crystal & space group & theory & mean atomic volume [Å³ per atom] \\
\hline
YCoGe & Pnma & r2SCAN & 18 \\
Rb$_2$KPu$_2$O$_7$ & I4/mmm & r2SCAN & 17 \\
V$_5$Ga$_2$Si & I4/mcm & r2SCAN & 14 \\
SrAu$_4$ZnIn & I$\bar{4}$m2 & r2SCAN & 20 \\
CaMoB$_4$ & P6/mmm & r2SCAN & 10 \\
Sn2VF6 & C2/c & r2SCAN+U & 15 \\
Tl$_2$CeU$_2$S$_6$ & C2/m & r2SCAN+rVV10 & 29 \\
C$_{15}$H$_{19}$CoO & P$\bar{1}$ & r2SCAN+rVV10 & 9 \\
YCrSi$_2$ & Cmcm & r2SCAN & 18 \\
TlMoF$_6$ & C2/m & r2SCAN+U & 17 \\
Sc$_4$Ir$_2$Pt & R$\bar{3}$m & r2SCAN & 19 \\
Sr8PtAg2 & C2/m & r2SCAN & 43 \\